Simulation summary

Task: estimate the HSE06 hybrid DFT result for YCu2Si2 (space group Fmmm, orthorhombic).
Answer: volume 15.7 Å³/atom

Q: What does rev-vdW-DF2 give for the RbSrCl3(001) surface (space group Pnma, orthorhombic) (film thickness 7.6 Å)?
A: The E_vac − E_VBM is 6.77 eV.

Task: estimate the r2SCAN+D3(BJ)-ATM result for phosphorus at the antimony position in Al5AsSb4 (space group I-4, tetragonal) (1 out of 16).
Answer: substitution energy E_sub -0.68 eV

Task: estimate the HSE06 hybrid DFT result for a neutral As vacancy (next to 6 Cu and 1 Mg) in MgCuAs (space group P3m1) (54-atom cell) (remark: doubtful: the average over energy may be far from the value at the Fermi level itself, and can even change the other way).
Answer: mean density of states in a window of roughly ±0.4 eV centred on EF 0.097 states/eV per atom

Task: estimate the r2SCAN+D3(BJ) result for arsenic at the sulfur position in LuSBr (space group Pmmn, orthorhombic) (1 out of 8).
Answer: net spin magnetization integrated over the cell 1 μB and maximum atom-resolved spin moment 0.490 μB

Q: What does vdW-DF-cx give for a (10-11)-oriented film of BaFe2H6 (film thickness ~9 Å, plane indexed on the ordered lattice)?
A: The total magnetic moment per atom is 0.54 μ_B/atom.

Task: estimate the HSE06+D3(BJ) result for AgSeO3 (space group P21/m, monoclinic).
Answer: mean density of states in a window of roughly ±0.2 eV centred on EF 0.374 states/eV per atom

Task: estimate the HSEsol result for indium at the thallium position in CrVO4-type TlPO4 (1 out of 6).
Answer: calculated largest energy gap near the Fermi level 2.675 eV and calculated highest occupied to lowest unoccupied eigenvalue gap 2.675 eV

Task: estimate the HSE06 hybrid DFT result for a neutral gold monovacancy in Y4AuAsSe2 (space group P2/m, monoclinic) (relative to the pure elements, supercell of 32 atoms) (remark: doubtful: it includes the strain energy of another functional's geometry).
Answer: formation energy E_f 1.58 eV

Task: estimate the vdW-DF-cx result for the La2PtN2(110) surface (space group I4/mmm, tetragonal) (film thickness 10.5 Å) (remark: doubtful: it includes the strain energy of another functional's geometry).
Answer: surface energy per unit area 1.03 J m⁻²

Q: What does SCAN+rVV10 give for K2NaI3 (space group Immm) (remark: doubtful: it includes the strain energy of another functional's geometry)?
A: The formation energy from the elements is -1.76 eV atom⁻¹.

Task: estimate the r2SCAN+SOC result for ScTi2InC (space group P4/mmm, tetragonal).
Answer: mean density of states in a window of roughly ±0.4 eV centred on EF 0.651 states/eV per atom

Q: What does HSE06 hybrid DFT give for the Cd2GeSe4(101) surface (space group I-42m, tetragonal) (film thickness 5.2 Å)?
A: The calculated smallest direct gap is 3.067 eV.

Q: What does HSE06 hybrid DFT give for KRhSe2 (space group P-3m1)?
A: The cell length a is 3.816 Å, the unit cell dimension c is 7.281 Å, the calculated density is 5.425 g/cm^3, the mean nearest-neighbour distance is 2.706 Å and the smallest interatomic separation is 2.517 Å.

Task: estimate the r2SCAN meta-GGA result for AlIn4P2Sb3 (space group Cm, monoclinic).
Answer: In5P2Sb3–Al5P2Sb3 mixing energy (Imm2 endmembers as reference) 12.87 meV per atom

Q: What does GGA-PBEsol give for rhodium at the iridium position in Y2IrSi2 (space group C2/m, monoclinic) (1 out of 6)?
A: The mean density of states in a window of roughly ±0.4 eV centred on EF is 0.601 states/eV per atom.